First-principles data

- TaNb3Cr8 (P-4m2): DFT (PBEsol) N(E) within ~0.4 eV of E$_F$ 1.110 states/eV per atom, ΔE$_{mix}$ vs. Fd$\bar{3}$m TaCr$_2$ and Fd$\bar{3}$m NbCr$_2$ -0.305 meV atom⁻¹
- VSnO$_4$ (I4$_1$md), (110) face, film 13.9 angstroms in thickness: r2SCAN meta-GGA theoretical bandgap energy 0.00 eV
- Hg6As3PCl4 (P1): rev-vdW-DF2 mean atomic volume 28.6 Å³ per atom
- TiTaMo$_3$ (Fmm2), (010) face, film 9.1 angstroms in thickness: r²SCAN+SOC N(E) within ~0.2 eV of E$_F$ 0.942 states/eV per atom
- SrPt$_2$Si (P6$_2$22): DFT (PBEsol) (remark: without LO-TO splitting) highest-frequency Γ mode without LO–TO splitting 470 1/cm
- ScWO4 (Cmmm), (010) surface, 6.9 Å film: r2SCAN meta-GGA surface formation energy 0.75 J/m²
- SrGa$_5$ (P6/mmm), (11$\bar{2}$0) face, film 4.6 angstroms in thickness: DFT (PBEsol) (remark: doubtful) N(E) within ~0.2 eV of E$_F$ 0.418 states/eV per atom
- Al$_3$NP$_2$ (P3m1), neutral N-site vacancy (4-fold site), cell size N$_{atoms}$ = 36: MS0 net μ$_{spin}$ per cell 1.001 μB, maximum local spin moment 0.054 μB